DFT results

compound & space group & system & method & result & lab value \\
\hline
orthorhombic Rb₂SiP₂ & Ibam & - & LAK & net moment 0.0 μB/atom & - \\
triclinic Zn₂InO₄ & P-1 & - & r2SCAN+rVV10 & calculated band gap 1.2 eV & - \\
rhombohedral Mg₂BN₂F & R-3m & - & r2SCAN+rVV10 & net moment 0.0 μB/atom & - \\
rhombohedral Co₄Ga & R-3m & - & r2SCAN meta-GGA & largest atomic moment 2.00 μB; magnetisation 1.45 T; size of the spin polarisation at Fermi level 58 %; lead of parallel spins over the best other order 97 meV per magnetic atom & - \\
beta-ditantalum nitride & - & - & r2SCAN meta-GGA & bulk modulus 302 GPa & Ta2N (phase not stated): bulk modulus = 360 GPa \\
tetragonal RaTe₃ & P-42₁m & - & the RPA on formation and cohesion (on r2SCAN's orbitals) & formation energy by the RPA -1.05 eV per atom; cohesive energy by the RPA 3.06 eV per atom & - \\
cubic GaTa₃N₆ & Ia-3 & - & r2SCAN meta-GGA & energy of formation -1.0 eV/atom & - \\
tetragonal NbVO₅ & P4₂/m & - & r2SCAN meta-GGA & electronic permittivity by r2SCAN 4.75 & - \\
CuTiS2 & R3m & - & r2SCAN+rVV10 & volume 16 Å³/atom & - \\
tetragonal Ti₂RhCu₂Ge₂Si₂ & P4/nmm & - & r2SCAN meta-GGA & volume 14 Å³/atom & - \\
monoclinic FeSi₃ & P2/m & - & r2SCAN meta-GGA & net moment 0.0 μB/atom & - \\
CaNi5N4 & P-4m2 & - & r2SCAN meta-GGA & energy of formation 0.0 eV/atom & - \\
orthorhombic chromium orthovanadate (CrVO₄) & Pmn2₁ & couplings: orders-hse06, transition: Curie, tesla: 5 & classical Monte Carlo in a field (on HSE06's couplings and r2SCAN+U's moments) & peak entropy change in 5 T 16.9 J/(kg K); peak entropy change in 5 T per volume 79 mJ/(cm³ K) & - \\
rhombohedral Ti₃Mn₆Al₂Ge₂ & R-3m & - & DFT (PBEsol) & density 6.93 g/cm³; energy above competing phases 83 meV/atom; states at Fermi level 0.85 per eV per atom & - \\
Mn4Ni2As & P4/mmm & - & r2SCAN meta-GGA & net moment 0.0 μB/atom & - \\
trigonal CuMnTeS & P3m1 & - & r2SCAN meta-GGA & net moment 0.0 μB/atom & - \\
monoclinic V₂SiO₆ & P2₁/m & - & r2SCAN+U & volume 11 Å³/atom & - \\
tetragonal Be₁₅SiB₂C₆ & P-4m2 & - & G0W0 from r2SCAN, before the exciton & calculated band gap by G0W0, before the exciton 1.30 eV & - \\
tetragonal MgHfFe₂Si₂H₂ & P4mm & - & DFT (PBEsol) & volume 11 Å³/atom & - \\
cubic ScVF₆ & Fm-3m & - & r2SCAN+U & density 2.83 g/cm³; energy above competing phases 6 meV/atom & - \\
tetragonal CuMn₂Te₂ & P4mm & - & r2SCAN meta-GGA & net moment 0.0 μB/atom & - \\
NaInSnO4 & P21/c & - & HSE06 hybrid DFT & volume 12 Å³/atom & - \\
triclinic CaHg₃As₆O₁₈Br₂ & P1 & - & r2SCAN meta-GGA & net moment 0.0 μB/atom & - \\
hexagonal Ti₂Ga₂N & P6₃/mmc & - & r2SCAN meta-GGA & volume 14 Å³/atom & - \\
orthorhombic CoNiGe & Pnma & double counting: fixed, bands: r2scan, kelvin: 600 & r2SCAN+DMFT at 600 K with a fixed double counting, paramagnetic & paramagnet's gap by DMFT 0.0 eV; paramagnet's largest lasting local moment along one axis by DMFT 0.36 μB; largest instantaneous local moment along one axis by DMFT 1.43 μB & - \\
orthorhombic LiMnPo₂ & Pnnm & - & r2SCAN meta-GGA & bulk modulus 32 GPa & - \\
monoclinic Ba₃V₄Ag₃ & C2/m & no spin & r2SCAN meta-GGA & density 5.79 g/cm³; cohesive energy 3.43 eV/atom; states at Fermi level 1.095 per eV per atom & - \\
orthorhombic ScIn₂N₃ & Cmc2₁ & - & r2SCAN meta-GGA & calculated least direct gap 2.03 eV & - \\
tetragonal CsNiO₂ & I-42d & - & HSE06 hybrid DFT & largest atomic moment 1.92 μB; magnetisation 0.00 T; lead of parallel spins over the best other order -249 meV per magnetic atom & - \\
rhombohedral HfW₄C₅ & R3m & compare: mixture & RPBE & band gap in RPBE 0.00 eV & - \\
monoclinic Sc₁₀Ti₁₃N₂₇ & Cm & - & r2SCAN meta-GGA & bulk modulus 193 GPa & - \\
rhombohedral BiFeO3 & R3c & (01-12) surface & r2SCAN+U & surface energy 0.7 J/m2 & - \\